formula  space group  case  functional  remark  result
Sr2TaMoO6  I4/m  (001) surface, ending in TaMoO4 over Sr2O2 and, on the other side, ending in Sr2O2 over TaMoO4  r²SCAN+U  -  surface energy γ̄ (mean of top and bottom surfaces) 1.38 J m-2; occupied surface-state level above the bulk VBM 0.63 eV; energy of the lowest unoccupied surface state below the CBM 0.39 eV; mean direction-averaged surface stress (tensile positive) 1.1 N/m
skutterudite IrAs3  -  (310) slab, terminated by As over 2 As and 2 As, from the bulk band edges  DFT-HSE06  -  ionization potential (IP) 4.63 eV
chalcopyrite CdSnP2  #122  (101) slab, terminated by half a layer of P over Cd, P and Sn  r²SCAN+rVV10  -  change in distance of the outermost P atoms from the slab midplane on relaxation -0.38 angstrom
Ba3SiO5  I4/mcm  O vacancy, site 4c at 0 0 0  DD-RSH-CAM  further charges may be stable  (+2/+1) level relative to the valence band maximum 3.51 eV; (+2/+1) level's depth below the conduction band minimum 3.01 eV; (+1/0) level relative to the valence band maximum 4.93 eV; (+1/0) level's depth below the conduction band minimum 1.59 eV